## PrPd3S4 (Pm-3n), (211) surface
RPBE results
WF: 4.86 eV

## Mo5B3 (I4/mcm), (001) surface
r²SCAN results
WF: 4.50 eV

## BaRh6B4 (P6/mmm), (30-31) surface
r²SCAN results
WF: 3.88 eV

## AcSi2 (I41/amd), (110) surface
r²SCAN results
WF: 3.33 eV

## Nd2CdSb4 (P-4m2), (110) surface
r2SCAN+rVV10 results
WF: 4.47 eV

## Zr2TaTe6 (C2/m), (20-1) surface
vdW-DF-cx results
WF: 4.77 eV

## Ti3GeN2 (P63/mmc), (10-12) surface
PBEsol results
WF: 3.53 eV

## UHf3N4 (R-3m), (01-18) surface
r²SCAN results
WF: 2.22 eV

## TiRh3Zn2 (P-3m1), (10-13) surface
r2SCAN+rVV10 results
WF: 4.71 eV

## Cu3Au-type ScIr3, (110) surface
r²SCAN results
WF: 4.42 eV

## FeAl (P4/mmm), (101) surface
r²SCAN results
WF: 4.74 eV

## A15 Nb3Sn, (221) surface
r²SCAN results
WF: 3.92 eV

## CaZn2 (P63/mmc), (10-10) surface
r²SCAN results
WF: 2.82 eV

## Lu3HgN (Pm-3m), (110) surface
r²SCAN results
WF: 2.59 eV

## L21 CuAuZn2, (221) surface
PBEsol results
WF: 4.51 eV

## Ca2Pd2Sb (Fdd2), (100) surface
r²SCAN results
WF: 3.27 eV